Calculated properties

PBEsol run on α-cristobalite SiO2(101) with 4.9 single silanols per nm², band of the rock of CH3 bonded to Si (mixed with the antisymmetric Si-C stretch of CH3 bonded to Si; the 3rd highest in wavenumber of 3 such; 2 modes per cell) at the reacting site before the step O-SiMe3* + SiCl4 → O-SiCl3* + SiMe3Cl (earlier: SiMe3(NMe2) binds at O-H and loses NMe2 as HNMe2), 1.6 nm² cell (remark: not checked against measurements; less sure, as it couples to atoms that were held) finished: IR intensity per cell with the field normal to the surface = 0.1 km/mol
PBEsol run on (0001) surface of β-Si3N4 bearing 6.0 NH2 and 6.0 NH per square nanometer, band of the antisymmetric N-H stretch of weakly hydrogen-bonded NH2 bonded to Hf and Si (one mode per cell) at the reacting site after the step N-Hf(NH2)(NEtMe)2* + NH3 → N-Hf(NH2)2(NEtMe)* + HNEtMe (earlier: Hf(NEtMe)4 binds at N-H and loses NEtMe as HNEtMe, then NH3 replaces the grafted group's NEtMe with NH2, releasing HNEtMe), 1.5 nm² supercell (remark: not checked against measurements; the product may have lower forms) finished: IR intensity per cell with the field normal to the surface = 0.2 km/mol